Computed values

r²SCAN predicts that Pd substituting for Cu (site 3 of 3) in TiCu3Zn4 (space group P4/mmm) (1 in 12) has a substitution energy of -0.59 eV.

r2SCAN+D4 gives Hg at the In position (HgIn) (site 3 of 8) in ordered InP0.375As0.625 (space group P3m1, no. 156) (1 in every 24 substituted) (remark: doubtful: it includes the strain energy of another functional's geometry) a substitution energy of 1.56 eV.

r²SCAN gives P at the N position (PN) (site 2 of 2) in Zr4InN3 (space group P63/mmc, no. 194) (1 in every 18 substituted) a substitution energy of 2.36 eV.

r²SCAN predicts that Ca at the Ti position (CaTi) in α-TiAu (1 in every 16 substituted) has a substitution energy of 1.61 eV.

HSE06 predicts that Cr at the Ga position (CrGa) (site 2 of 2) in monoclinic Ga2Se3 (1 in every 12 substituted) has a substitution energy of 0.94 eV.

HSE06 predicts that Sn at the Sb position (SnSb) (site 3 of 3) in ordered AlAs0.625Sb0.375 (space group P1, no. 1) (1 in every 6 substituted) (remark: doubtful: it includes the strain energy of another functional's geometry) has a substitution energy of 1.58 eV.

GGA-PBEsol gives Nb at the Sc position (NbSc) in ScAg2Sb (space group P4/mmm, no. 123) (1 in every 8 substituted) a substitution energy of 1.91 eV.

GGA-PBEsol predicts that Re substituting for Sb (site 1 of 2) in hexagonal GeSb4Te7 (space group P-3m1) (1 in 12) (remark: doubtful: it includes the strain energy of another functional's geometry) has a substitution energy of 2.46 eV.

HSE06 gives I at the S position (IS) in a sheet of InBiS (1 in every 12 substituted) (remark: doubtful: a missing or small moment may come from starting with too little spin, or none) a substitution energy of 1.34 eV.

BEEF-vdW predicts that Pb at the Ga position (PbGa) in ordered LiIn0.5Ga0.5Se2 (space group I-4, no. 82) (1 in every 5 substituted) (remark: doubtful: it includes the strain energy of another functional's geometry) has a substitution energy of 1.43 eV.

r2SCAN+rVV10 gives Hf at the Cu position (HfCu) in anti-ReO3 Cu3N (1 in every 24 substituted) (remark: doubtful) a substitution energy of -0.19 eV.

r²SCAN gives F substituting for C in Ti4ZnGeC2 (space group P-6m2) (1 in 8) a substitution energy of -1.14 eV.